| crystal | symmetry | system | expt. | theory | remark | result |
|---|---|---|---|---|---|---|
| SnGeSi4 | P3m1, no. 156 | 4 GPa | - | PET-OMat-S (machine-learned potential) | - | mean lattice thermal conductivity at 300 K 33.10 W/(m K); lattice thermal conductivity across the c axis at 300 K 39.14 W/(m K); lattice thermal conductivity along the c axis at 300 K 21.02 W/(m K); mean lattice thermal conductivity at 300 K with a single isotope of each element 37.04 W/(m K) |
| LaSi2TaO8 | I-4m2 | - | - | DFT-PBEsol | doubtful | mean lattice thermal conductivity at 300 K 4.209 W/(m K); lattice thermal conductivity across the c axis at 300 K 4.065 W/(m K); lattice thermal conductivity along the c axis at 300 K 4.496 W/(m K); mean lattice thermal conductivity at 300 K with a single isotope of each element 4.213 W/(m K) |
| zircon-type LuVO4 | - | - | thermal conductivity 7.5 W/(m K) (single crystal, along a, undoped, approximate literature average), thermal conductivity 8 W/(m K) (single crystal, along c, undoped, approximate literature average) | PET-OMAD-S (machine-learned potential) | - | mean lattice thermal conductivity at 300 K 3.146 W/(m K); lattice thermal conductivity across the c axis at 300 K 2.759 W/(m K); lattice thermal conductivity along the c axis at 300 K 3.921 W/(m K); mean lattice thermal conductivity at 300 K with a single isotope of each element 3.150 W/(m K) |
| AlB4N5 | I-4, no. 82 | 4 GPa | - | PET-OMAD-S (machine-learned potential) | - | mean lattice thermal conductivity at 300 K 172.3 W/(m K); lattice thermal conductivity across the c axis at 300 K 173.9 W/(m K); lattice thermal conductivity along the c axis at 300 K 169.3 W/(m K); mean lattice thermal conductivity at 300 K with a single isotope of each element 184.5 W/(m K) |
| InAlO3 | R3m, no. 160 | +1% uniaxial strain parallel to [11-20] | - | PET-OMAD-S (machine-learned potential) | - | mean lattice thermal conductivity at 300 K 24.25 W/(m K); lattice thermal conductivity across the c axis at 300 K 26.09 W/(m K); lattice thermal conductivity along the c axis at 300 K 20.56 W/(m K); mean lattice thermal conductivity at 300 K with a single isotope of each element 24.29 W/(m K) |
| Ga2Al2PBi3 | Amm2, no. 38 | - | - | DFT (r2SCAN) | doubtful: two programs disagree under PBEsol; metallic, and in good metals electrons carry most of the heat; the lattice part leaves out scattering by electrons, so may be too high | mean lattice thermal conductivity at 300 K 8.501 W/(m K); mean lattice thermal conductivity at 300 K with a single isotope of each element 8.547 W/(m K) |
| LiGaF4 | Cmmm, no. 65 | - | - | DFT (r2SCAN) | - | mean lattice thermal conductivity at 300 K 7.752 W/(m K); mean lattice thermal conductivity at 300 K with a single isotope of each element 7.784 W/(m K) |
| SnSSe | I4_1md, no. 109 | +1% uniaxial strain parallel to [110] | - | PET-MAD-S 1.6 (machine-learned potential) | - | mean lattice thermal conductivity at 300 K 4.153 W/(m K); lattice thermal conductivity across the c axis at 300 K 4.192 W/(m K); lattice thermal conductivity along the c axis at 300 K 4.074 W/(m K); mean lattice thermal conductivity at 300 K with a single isotope of each element 4.203 W/(m K) |
| ordered Ge0.125Si0.875 | P3m1, no. 156 | - | - | PET-OMAD-S (machine-learned potential) | - | mean lattice thermal conductivity at 300 K 50.88 W/(m K); lattice thermal conductivity across the c axis at 300 K 59.60 W/(m K); lattice thermal conductivity along the c axis at 300 K 33.44 W/(m K); mean lattice thermal conductivity at 300 K with a single isotope of each element 55.66 W/(m K) |
| AlBP2 | P3m1, no. 156 | +1.5% uniaxial strain parallel to [1-100] | - | PET-OMAD-S (machine-learned potential) | - | mean lattice thermal conductivity at 300 K 52.57 W/(m K); lattice thermal conductivity across the c axis at 300 K 55.37 W/(m K); lattice thermal conductivity along the c axis at 300 K 46.97 W/(m K); mean lattice thermal conductivity at 300 K with a single isotope of each element 53.27 W/(m K) |
| Al6BAs7 | R3m | - | - | DFT-PBEsol | doubtful: two programs disagree under PBEsol | mean lattice thermal conductivity at 300 K 19.83 W/(m K); lattice thermal conductivity along the c axis at 300 K 18.09 W/(m K); mean lattice thermal conductivity at 300 K with a single isotope of each element 19.85 W/(m K) |
| ordered Ba0.5Sr0.5Cl2 | P4/nmm, no. 129 | (2,2) superlattice | - | DFT (r2SCAN) | - | mean lattice thermal conductivity at 300 K 1.923 W/(m K); lattice thermal conductivity across the c axis at 300 K 2.049 W/(m K); lattice thermal conductivity along the c axis at 300 K 1.670 W/(m K); mean lattice thermal conductivity at 300 K with a single isotope of each element 1.938 W/(m K) |
| HfSe2 | R-3m, no. 166 | - | - | PET-OMat-S+D3(BJ) (machine-learned potential) | - | mean lattice thermal conductivity at 300 K 7.049 W/(m K); lattice thermal conductivity across the c axis at 300 K 9.538 W/(m K); lattice thermal conductivity along the c axis at 300 K 2.071 W/(m K); mean lattice thermal conductivity at 300 K with a single isotope of each element 7.108 W/(m K) |
| SiTeS | I212121 | - | - | PET-MAD-S 1.6 (machine-learned potential) | - | mean lattice thermal conductivity at 300 K 3.671 W/(m K); mean lattice thermal conductivity at 300 K with a single isotope of each element 3.763 W/(m K) |
| Mg2Hg2ZnTe5 | R3m, no. 160 | - | - | DFT-PBEsol | doubtful | mean lattice thermal conductivity at 300 K 1.705 W/(m K); lattice thermal conductivity across the c axis at 300 K 2.036 W/(m K); lattice thermal conductivity along the c axis at 300 K 1.041 W/(m K); mean lattice thermal conductivity at 300 K with a single isotope of each element 1.720 W/(m K) |
| ScGaCu2O4 | P-6m2 | 2 + 2 superlattice | - | DFT (r2SCAN) | - | mean lattice thermal conductivity at 300 K 14.31 W/(m K); lattice thermal conductivity across the c axis at 300 K 11.91 W/(m K); lattice thermal conductivity along the c axis at 300 K 19.12 W/(m K); mean lattice thermal conductivity at 300 K with a single isotope of each element 14.49 W/(m K) |